Calculated properties

Boltzmann equation in the hybrid HSE06 run on pyrochlore Lu2Mn2O7, temperature: 300 finished: mean width of the phonons, as a share of their frequency, at 300 K by the Boltzmann equation in HSE06 = 3.11 %, share of the lattice thermal conductivity that is tunnelling between modes at 300 K by the Boltzmann equation in HSE06 = 16.40 %